First-principles data

Task: estimate the hybrid DFT (HSE06) result for the (100) face of CSi₇ (space group I4̄2m, #121) (10.3 Å film) (remark: doubtful: it includes the strain energy of another functional's geometry).
Answer: surface energy γ 1.88 J m⁻²

Q: What does hybrid DFT (HSE06) give for the (100) face of CsRbS₄Sb₂ (space group C2, #5) (7.9 Å film)?
A: The surface energy γ is 0.13 J m⁻².

Task: estimate the hybrid DFT (HSE06) result for the (101) face of CSb₂Ti₆ (space group Fm3̄m, #225) (14.3 Å film) (remark: doubtful: it includes the strain energy of another functional's geometry).
Answer: surface energy γ 1.42 J m⁻²

Q: What does r2SCAN+SOC give for the (001) face of In₂Mg₅Sn₂ (space group C2/m, #12) (12.4 Å film) (remark: doubtful: it includes the strain energy of another functional's geometry)?
A: The surface energy γ is 0.60 J m⁻².

Task: estimate the PET-OMat-S (machine-learned potential) result for the (112̄0) face of Bi₂LaY (space group R3̄m, #166) (4.5 Å film).
Answer: surface energy γ 0.72 J m⁻²

Task: estimate the rev-vdW-DF2 result for the (001) face of PtSbSe (space group P2₁3, #198) (12.7 Å film) (remark: doubtful: it includes the strain energy of another functional's geometry).
Answer: surface energy γ 0.55 J m⁻²

Task: estimate the DFT (r2SCAN) result for the (010) surface of Cs2AgCl7 (space group I4/mmm) (3.8 Å film).
Answer: surface energy γ 0.13 J m⁻²

Task: estimate the WC result for the (110) face of Ba₂CaSr (space group P4mm, #99) (13.5 Å film).
Answer: surface energy γ 0.59 J m⁻²

Q: What does DFT (r2SCAN) give for the (101̄0) face of C14 Nb₂Ni₃Si (4.2 Å film)?
A: The surface energy γ is 2.59 J m⁻².

Q: What does PET-OMat-S (machine-learned potential) give for the (100) face of GaPt₄Zn₃ (space group I4/mmm, #139) (8.0 Å film)?
A: The surface energy γ is 1.34 J m⁻².

Task: estimate the MACE-MPA-0 (machine-learned potential) result for the (110) face of RhTa₄ (space group I4/m, #87) (15.1 Å film).
Answer: surface energy γ 2.88 J m⁻²

Task: estimate the r2SCAN+SOC result for the (110) face of GaYZr₂ (space group Cmcm, #63) (4.2 Å film).
Answer: surface energy γ 1.59 J m⁻²

Q: What does BEEF-vdW give for the (100) face of PtSnTe (space group Pca2₁, #29) (13.0 Å film) (remark: doubtful: it includes the strain energy of another functional's geometry)?
A: The surface energy γ is 0.79 J m⁻².

Q: What does DFT-PBEsol give for the (112̄0) face of Al₂GaN₂P (space group P3m1, #156) (8.3 Å film)?
A: The surface energy γ is 0.80 J m⁻².

Task: estimate the hybrid DFT (HSE06) result for the (100) face of AuCl₆Cs₂Cu (space group I4/mmm, #139) (14.2 Å film).
Answer: surface energy γ 0.09 J m⁻²

Q: What does hybrid DFT (HSE06) give for the (001) surface of RuPt2 (space group I4/mmm) (11.7 Å film) (remark: doubtful: it includes the strain energy of another functional's geometry)?
A: The surface energy γ is 1.85 J m⁻².